Simulation summary

| Compound | Symmetry | Case | Theory | Remark | Result |
|---|---|---|---|---|---|
| amorphous InGaZnO4 | - | O atom (bonded to 1 In, 1 Ga and 1 Zn; 3.05 Å from the defect) at interstitial H (charge +1; as a hydroxyl; nearest metals Ga at 2.3 Å, Zn at 2.4 Å, Zn at 2.6 Å, In at 2.8 Å and In at 2.8 Å) | r2SCAN | not checked against measurements; a learned potential made the glass; includes a lasting rearrangement of the glass; without the cell's charged background, about 0.2 eV higher per unit of positive charge; with the core hole its sign may differ | O 1s XPS binding energy shift (initial-state approximation) referenced to the mean of all O sites in the defect-free film -0.31 eV; O 1s BE shift (initial state only, same atom, defective minus pristine) -0.06 eV |
| hexagonal GaN | P6_3mc, #186 | brittle cleavage parallel to the (10-10) crystallographic plane, wurtzite-type, cleavage plane between layers spaced 1.84 Å apart, exposing gallium and nitrogen on each face | r2SCAN | - | normal traction T_n at rigid opening δ = 1.4 Å 15.0 GPa; normal traction T_n at rigid opening δ = 1.9 Å 7.18 GPa; normal traction T_n at rigid opening δ = 2.6 Å 2.39 GPa; normal traction T_n at rigid opening δ = 3.6 Å 0.64 GPa |
| 1T-HfS2 | - | B substituting for Hf (BHf), growth conditions chosen to minimise the dopant's formation energy, chemical potentials of -0.75 eV (B) and -4.82 eV (Hf) referenced to the elements | r2SCAN+rVV10 with HSE06 band edges | not checked against measurements | formation energy at the VBM for charge state +1 1.83 eV; formation energy at the VBM for charge state -1 2.73 eV; midgap formation energy 1.80 eV |
| a free-standing (001) film of 10 cation layers cut from rutile (P42/mnm) TiO2 | - | 2×2 cell, with 4 NH3 taken up on each face per 84 Å² cell | r2SCAN+rVV10 | not checked against measurements | ⟨d_M–OH⟩ for surface μ_2-OH 2.04 Å; average q_Bader of surface OH bound to 2 cations -0.68 e |
| Al/Rh-terminated RhAl(110) with one Rh atom 4.3 Å below the surface replaced by C | - | C displaced from the lattice site after relaxation | rev-vdW-DF2 | this method missed its lab check on pure metals | energy cost of replacing one rhodium atom by carbon, relative to gaseous CH4 less 2 H2 and to solid rhodium 6.51 eV |
| gaseous Zr(MeCp)(OMe) | - | name: methoxo(methylcyclopentadienyl)zirconium | binary-encounter-Bethe (BEB) theory on Hartree-Fock orbitals with an ωB97M-V threshold | not checked against measurements; Hartree-Fock's electronic state may differ from DFT's | ⟨σ_ion v⟩ for Maxwellian electrons at kT_e = 2 eV 2.7e-15 m³/s; ⟨σ_ion v⟩ for Maxwellian electrons at kT_e = 3 eV 1.1e-14 m³/s; ⟨σ_ion v⟩ for Maxwellian electrons at kT_e = 5 eV 4.7e-14 m³/s; ⟨σ_ion v⟩ for Maxwellian electrons at kT_e = 10 eV 1.9e-13 m³/s |
| a-In-Ga-O (cation ratio In:Ga = 2:1) | - | O atom (bonded to 1 In and 2 Ga; 2.70 Å from the defect) at an O vacancy (charge +2; the missing O was bonded to 1 In and 2 Ga; nearest metals Ga at 2.3 Å, Ga at 2.4 Å, In at 2.4 Å, Ga at 3.1 Å and Ga at 3.1 Å) | r2SCAN | not checked against measurements; a learned potential made the glass; the structure isn't a minimum in HSE06; includes a lasting rearrangement of the glass; without the cell's charged background, about 0.2 eV higher per unit of positive charge; with the core hole its sign may differ | O 1s XPS binding energy shift (initial-state approximation) referenced to the mean of all O sites in the defect-free film 0.00 eV; O 1s BE shift (initial state only, same atom, defective minus pristine) 0.24 eV |
| orthorhombic TiSi2 | Fddd, #70 | P substituting for Si (PSi), lattice parameters ordered a < b < c | r2SCAN | - | relaxation volume in a 192-site supercell -1.6 Å3; shortest defect–Ti distance 2.50 Å; Q_Bader(P), defect atom -1.16 e |
| O interstitial at the (101)[010] symmetric tilt GB in θ-CuAl2 | - | A = 0.92 nm² per solute | PBEsol | not checked against measurements; a lower structure of the clean boundary exists | E_seg,min (bulk interstitial reference in CuAl2, negative = bound) -0.51 eV |
| Ru(PF2)(PF3)* dissociation into Ru(PF2)* and PF3* on Ru(0001) | - | - | RPBE//rev-vdW-DF2 | this method puts whole depositions too far uphill | reaction energy with each species adsorbed separately -0.06 eV |
| a-In-Zn-O (cation ratio In:Zn = 1:2) | - | Zn atom (bonded to 4 O at 1.88 to 2.03 Å), defect-free quenched configuration #2 | r2SCAN | such values missed their lab check; a learned potential made the glass; the sign means little, as η is near 1 | ⁶⁷Zn quadrupole coupling constant (C_Q) -23.1 MHz; asymmetry parameter η of the electric field gradient tensor 0.95 |
| gaseous OsF3 | - | name: osmium trifluoride | ωB97M-V//ωB97X-D3(BJ) | - | osmium 5d content of the orbital containing the added electron in the relaxed negative ion 44 %; osmium 6s content of the orbital containing the added electron in the relaxed negative ion 24 %; fluorine 2p content of the orbital containing the added electron in the relaxed negative ion 22 %; fraction of the relaxed anion's excess-electron orbital outside the occupied free-atom shells 8 %; rms radius of the anion orbital holding the extra electron after geometry relaxation 1.6 Å |